First-principles data

alpha-sodium antimony disulfide / vdW-DF-cx / ρ_calc: 3.69 g/cm^3 / E_compound − E_competing phases: -56 meV atom⁻¹; vs observed: NaSbS2 (β, NaCl type, high-temperature modification, Fm-3m): density = 3.6 g/cm³ (X-ray density)
orthorhombic platinum(II) iodide (Pnnm, No. 58) / r2SCAN+D4 / ρ_calc: 7.31 g/cm^3; vs observed: PtI2 (P21/c): density = 7.65 g/cm³
cubic LuRu3H8 (Pm-3m, No. 221) / r2SCAN / ρ_calc: 9.21 g/cm^3 / energy of cohesion: 3.64 eV/atom / DOS at the Fermi level: 0.376 per eV per atom
SrZn(SCN)4 (C2) / r2SCAN / ρ_calc: 2.14 g/cm^3 / E_compound − E_competing phases: 282 meV atom⁻¹ / energy of cohesion: 4.84 eV/atom